DFT results

At the LC-ωPBE-D3(BJ)/SMD//B3LYP-D4 level, the reaction in water in which peracetic acid oxidizes the Si–Si bond of Si(SiH3)F2–SiH3 (a molecular model of silicon) (explicit solvation by 3 extra waters, 1 molar etchant, oxidation in more than one elementary step) (remark: this method missed its lab check) shows a free energy of activation ΔG_act (25 °C, max. rise from reactants or any prior minimum) of 74.0 kJ/mol and a decadic logarithm of the Eyring–Polanyi rate per bond in s⁻¹ at 25 °C with etchant at 1 mol dm⁻³ of -0.2.